BiMn$_{6}$O$_{8}$(PO$_{4}$) [F$\bar{4}$3m]; r²SCAN+U; average QTAIM charge of Bi: 2.00 e; average QTAIM charge of Mn: 1.73 e; average QTAIM charge of P: 3.88 e; average QTAIM charge of O: -1.36 e
ordered TlBr$_{0.25}$Cl$_{0.75}$ [Pmmm]; r²SCAN+rVV10; average QTAIM charge of Tl: 0.71 e; average QTAIM charge of Br: -0.66 e; average QTAIM charge of Cl: -0.73 e